Calculations on interstitial hydrogen close to the interface of m-ZrO2(001) with amorphous SiO2 (d = 0.4 Å from interface 1 into the a-SiO2, q = +1: bonded to 1 O, q = -1: bonded to 2 Zr, Fermi level at the valence-band maximum of monoclinic ZrO2, relative to H2 molecules) with HSE06 hybrid DFT (remark: one site in one model; its depth differs with its charge; not checked against measurements) yield a formation energy for a defect charge of -1 of 4.74 eV.